Simulation summary

transition-state theory on rev-vdW-DF2//r²SCAN+rVV10 predicts that the reaction OH* + Hhfac → hfac* + H2O (Hhfac = hexafluoroacetylacetone (enol)) on a-HfO2 with a surface OH coverage of 6.7 per nm² (1.19 nm² cell, gas at 10 Pa) (remark: this method missed its lab check on sticking probabilities; one patch of a glass that a learned potential made; with estimated vibrations) has a log10 of the probability of reaction per gas-surface collision at 250 °C of -2.0.
harmonic transition-state theory on RPBE//rev-vdW-DF2 gives the reaction Ru(EtCp)(dmpd)* → Ru(EtCp)* + dmpd* on Ru(0001) precovered with 5.0 O per nm² (1.59 nm² cell, dmpd: 2,4-dimethylpentadienyl) (remark: the barrier may be too high, as the path starts above the reactants' lowest state; the path may rise further; only an estimate, as no saddle converged; may be too fast, as any rise to the separated fragments isn't counted; the reactant is unbound in this method, so this means little) a base-10 logarithm of the forward reaction rate constant in s⁻¹ at 200 °C of -16.4, a base-10 logarithm of the forward reaction rate constant in s⁻¹ at 300 °C of -11.4 and a base-10 logarithm of the forward reaction rate constant in s⁻¹ at 400 °C of -8.0.
DFT-PBEsol gives atomic site-swapping disorder in tetragonal titanium trialuminide (space group I4/mmm) (D022 structure, long-range order parameter 0.75, where 1 is ordered and 0 random) a root mean square deviation (RMSD) of atomic positions from the lattice sites of 0.06 angstrom and a largest principal strain against the perfect crystal at equal volume (in any cell, uncertain by up to 2 points) of 2.8 %.
r²SCAN+rVV10 gives the reaction O-H* + MoF6 → O-MoF5* + HF at a full inhibitor layer of acetic acid (bound by AcOH + OH* → C2H3O2* + H2O; 3.4 per nm²), less one molecule per cell, on a-SiO2 with a surface OH coverage of 4.1 per nm² (1.45 nm² cell) (remark: one patch of a glass that a learned potential made; the slab has a lower form) a q_B(reacting O, TS) from Bader charge analysis of -1.38 e, a q_B(reacting H, TS) from Bader charge analysis of 0.71 e, a q_B(reacting Mo, TS) from Bader charge analysis of 3.18 e and a q_B(reacting F, TS) from Bader charge analysis of -0.68 e.
DFT-HSE06 predicts that the complex formed by substitutional S and Ni at an interstitial site in diamond cubic silicon (net spin 1 μB at charge +1 and 0 μB at charge 0, in a metastable form at charge +1) (remark: it has rearranged away from the named sites) has a mass-weighted structural difference ΔQ = (Σ m_i ΔR_i²)^½ between charge states +1 and 0 of 2.77 amu^½ Å and a maximum ionic displacement between the +1 and 0 charge states of 0.26 angstrom.
LAK on r²SCAN geometries gives a Ga atom (bonded to 4 O; 3.37 Å from the defect) at interstitial H (charge +1; as a hydroxyl; nearest metals Ga at 2.4 Å, Zn at 2.5 Å, In at 2.7 Å, Ga at 2.8 Å and In at 3.1 Å) in a-InGaZnO4 (remark: such values missed their lab check; a learned potential made the glass) a ⁷¹Ga C_Q of 28.9 MHz.
RPBE on r²SCAN+rVV10 geometries predicts that one Zn atom on free-standing monolayer 1H-WS2 with O in place of one S of the upper face (remark: the same calculation in r2SCAN+rVV10 missed its lab check) has a maximum binding energy over all sites, relative to the free atom (positive = bound) of -0.23 eV, a transition-state energy relative to the isolated atom, for passage through the sheet of 7.21 eV, an energy at the most stable site relative to an adatom on the pristine sheet of 0.10 eV and an energy at the top of the pass-through path measured from the adatom state on the pristine monolayer of 7.08 eV.
rev-vdW-DF2 gives the reaction Rh(acac)3* → Rh(CH3C(O)CHC(CH2)O)(acac)2* + H* on Rh(111) precovered with 5.7 CO per nm² (1.57 nm² cell, acac: acetylacetonate) a C-H bond length in the transition state (breaking bond) of 1.44 angstrom, a rigid-slab imaginary frequency at the first-order saddle point, given as a positive number of 669 cm⁻¹, a q_Bader(ads) at the TS of -0.16 e and a change in forward activation energy on including zero-point energy of -0.13 eV.
RPBE on r²SCAN geometries predicts that Al at an W site in a-W39Si23N38 (mean over sites) (remark: not checked against measurements; a learned potential made the glass) has a ΔE_sub, reference: bulk Al, bulk W of -0.42 eV.
DFT (LDA) predicts that rock salt Al0.75Sc0.25N with La on 2.08% of the cation sites (stress-free, one quasi-random Al35Sc12LaN48 cell) (remark: not checked against measurements) has an a lattice parameter of 4.174 angstrom.
harmonic transition-state theory on rev-vdW-DF2 gives Mo(PF3)5* → Mo(PF3)4* + PF3* on Si-terminated tetragonal MoSi2(112) (remark: this method missed its lab check on barriers; the surface itself rearranges) a log₁₀(k_−1/s⁻¹), reverse step, per site with θ = 1 for each reacting adsorbate, T = 300 °C of 3.5.
HSE06 on r²SCAN+rVV10 geometries gives anatase TiO2 with 1 Zr for Ti in 8 formula units ((001) film at 0% biaxial strain, space group P-42m) (remark: not checked against measurements) a computed band gap of 3.7 eV.
RPBE-D3//r²SCAN+rVV10 gives hexafluoroacetylacetone (enol) adsorbed on hydroxylated hexagonal La2O3(0001), with 10.0 OH per nm² (coverage 0.83 per nm², intact) (remark: not checked against measurements; one of several forms of this termination; the surface is metastable, as it has a lower form; a bond of the surface opens) an E_ad (negative values indicate attraction to the surface) of -1.41 eV.
rev-vdW-DF2 predicts that SiCl transfer from adsorbed cyclo[CH(SiCl)CHCHCHCH] to the Si-terminated IrSi(011) surface (indexed with b < a < c) to leave adsorbed Cp (remark: this method missed its lab check) has a forward activation barrier from the adsorbed reactant of 0.79 eV.
CCSD(T)//ωB97X-D3(BJ) gives Rh(CH2CHCH2)(CO)2 + CH3OH → Rh(CH3O)(CO)2 + CH3CHCH2 (gas-phase protonolysis) (remark: the same calculation in ωB97M-V missed its lab check on transition metals' reaction enthalpies) an enthalpy change from reactants to products at 298 K of 113.7 kJ mol⁻¹.
rev-vdW-DF2 gives the reaction CH2NC(CH3)NC* + O* → CHNC(CH3)NC* + OH* on the Ir(111) surface (remark: not checked against measurements) a reaction energy with each species adsorbed separately of 0.10 eV.
rev-vdW-DF2 gives Br substituting for Se in free-standing monolayer GaSe (remark: not checked against measurements) a neutral formation energy referenced to solid Br and solid Se of 1.27 eV.
PBEsol + Boltzmann transport predicts that (110) surface of CsCl-type OsAl after random deposition of 7.9 O atoms per nm² and annealing (mean of 2 samples, 102 Å² surface cell) (remark: the same calculation in r2SCAN missed its lab check on pure metals; the bare face reconstructs in this cell) has a fraction of drift momentum lost in surface scattering, 1 - p (0 if specular) of 0.677, a surface-scattering contribution to the resistivity–thickness product per surface, thick-film limit, averaged over current directions of 7.35 μΩ cm nm, a Δρ·d per surface, thick-film limit, I ∥ [001] of 3.51 μΩ cm nm and a Δρ·d per surface, thick-film limit, I ∥ [1-10] of 11.22 μΩ cm nm.
DFT-PBEsol gives interstitial Sn in zinc-blende InP (space group F-43m) (in the lowest form on its migration path) (remark: a rival form or path lies close; the same calculation in r2SCAN missed its lab check) an isotropic elastic dipole in charge state +2 with the Fermi level at the VBM (positive for lattice expansion) of 14.8 eV.
a collision-limit estimate on ωB97M-V//PBE0-D3(BJ) gives the gas-phase reaction Ir(Me-amd)(CO)2 → Ir(CO)2 + Me-amd (Me-amd: N,N'-dimethylacetamidinato) (remark: not checked against measurements; unsure, as CCSD(T) disagrees; spin-orbit coupling is treated only roughly) a maximum possible log10 k∞ at 200 °C, k∞ in s⁻¹ of -24.6, a maximum possible log10 k∞ at 300 °C, k∞ in s⁻¹ of -16.9 and a maximum possible log10 k∞ at 400 °C, k∞ in s⁻¹ of -11.5.
scalar-relativistic r²SCAN gives a pair of neutral Cl and Mn atoms in vacuum (lowest electronic state found, spin-unrestricted) a ⟨S²⟩(R = 1.1 Å) of 6.00, a ⟨S²⟩(R = 1.2 Å) of 6.02, a ⟨S²⟩(R = 1.3 Å) of 6.02, a ⟨S²⟩(R = 1.4 Å) of 6.02, a ⟨S²⟩(R = 1.5 Å) of 6.02 and a ⟨S²⟩(R = 1.6 Å) of 6.05.
DFT-r2SCAN predicts that an O atom (bonded to 2 In and 2 Zn at 2.00 to 2.26 Å) in amorphous InZnO_x (In/Zn = 1/2) (defect-free, quenched sample 2) (remark: such values missed their lab check; a learned potential made the glass) has a ¹⁷O quadrupolar coupling constant C_Q of 2.84 MHz and an EFG asymmetry parameter η of 0.26.
optB88-vdW//rev-vdW-DF2 predicts that the reaction cyclo[CCCHCHCH]* → CHCHCHCC* on Al-terminated Al3Ta(110) (remark: not checked against measurements) has a reaction energy with each species adsorbed separately of 0.07 eV.
LAK + defect scattering theory gives off-center C on Mo's site in Mo (space group Im-3m) a Δρ_0/c in the dilute limit of 9.10 μΩ cm per at.%.